La2Ni3AuAs4 (P-4m2) by r2SCAN → density of states at the Fermi energy including spin-orbit interaction 0.40 per eV per atom
Ta2RuAu (I4/mmm) by r2SCAN → ρλ product along the least favorable axis 8.94 ×10⁻¹⁶ Ω m²
orthorhombic N4NbY3 (Cmmm) by r2SCAN → fraction of daylight transmitted by a 10-nm-thick film 74 %, bandwidth of hyperbolic dispersion 0.11 eV, mean ε2 over 800–2500 nm (interband only, no Drude term) 6.3
orthorhombic InPd2Sr6 (Immm) by r2SCAN → magnetization 0.033 T, spin polarization at E_F -42 %
beta-Nb2C (P-31m) by r2SCAN → average Bader volume of Nb 15.3 Å³, average Bader volume of C 11.6 Å³
triclinic Ag2GaZn3 (P-1) by r2SCAN → shortest Zn–Ga distance 2.69 Å, shortest Ag–Zn distance 2.71 Å, minimum Zn–Zn interatomic distance 2.71 Å
Rb3K2NaI6 (C2/m) by r²SCAN+rVV10 → ⟨q_Bader⟩(Rb) 0.82 e, ⟨q_Bader⟩(K) 0.83 e, ⟨q_Bader⟩(Na) 0.88 e, ⟨q_Bader⟩(I) -0.83 e
monoclinic InMg8Pt2 (C2/m) by r2SCAN → plasma energy 5.07 eV, r.m.s. Fermi speed 7.93 ×10⁵ m/s, bulk resistivity × electron mean free path 16.2 ×10⁻¹⁶ Ω m², plasma frequency along the direction where it is lowest 4.44 eV, ω_p,max 5.68 eV, resistivity scaling figure of merit ρλ for the best axis 13.7 ×10⁻¹⁶ Ω m²
Y2FeRuSi2 (P-4m2) by r2SCAN → absolute value of the nuclear quadrupole coupling constant of ruthenium 15.8 MHz, highest ν_NQR(Ru) 4.56 MHz, V_zz(Si) -0.30 ×10²¹ V/m², Si quadrupolar asymmetry parameter η_Q 0.18
monoclinic NpO6ScSr2 (P21/c) by r²SCAN+U → V_zz(Sr) -4.85 ×10²¹ V/m², Sr quadrupolar asymmetry parameter η_Q 0.35, absolute value of the nuclear quadrupole coupling constant of strontium 35.8 MHz, highest ν_NQR(Sr) 5.90 MHz, V_zz(Sc) 0.53 ×10²¹ V/m², Sc quadrupolar asymmetry parameter η_Q 0.18
triclinic Cu3O8Rb7 (P1) by r2SCAN → theoretical smallest direct gap 1.41 eV
Cu2HgSiTe2S2 (C2) by r2SCAN → normalized first moment of the occupied Te 5s projected density of states about the VBM -11.75 eV, electron occupation of the 5p subshell per tellurium atom 4.6, normalized first moment of the occupied Te 5p projected density of states about the VBM -3.23 eV, electron occupation of the 3p subshell per sulfur atom 4.8, normalized first moment of the occupied S 3p projected density of states about the VBM -4.40 eV